Calculations on a Sb-on-Zn substitution (Sb<sub>Zn</sub>) in wurtzite ZnO (energetically preferred configuration in each charge state) with HSE06 (remark: not checked against measurements) yield a ΔE^f (q = +3, E<sub>F</sub> = E<sub>v</sub>, hydrostatic, ΔV/V<sub>0</sub> = -1.5%) of 264 meV, a ΔE^f (q = +3, E<sub>F</sub> = E<sub>v</sub>, hydrostatic, ΔV/V<sub>0</sub> = +1.5%) of -262 meV, a change in defect formation energy at -2% biaxial strain in the (001) plane for charge state +3, with the Fermi level at the VBM of 554 meV, a change in defect formation energy at +2% biaxial strain in the (001) plane for charge state +3, with the Fermi level at the VBM of -594 meV, a strain-induced shift in formation energy for the lowest-energy defect orientation, uniaxial stress along [100], -1% strain, q = +3, E<sub>F</sub> = E<sub>VBM</sub> of 130 meV and a strain-induced shift in formation energy for the lowest-energy defect orientation, uniaxial stress along [100], +1% strain, q = +3, E<sub>F</sub> = E<sub>VBM</sub> of -35 meV.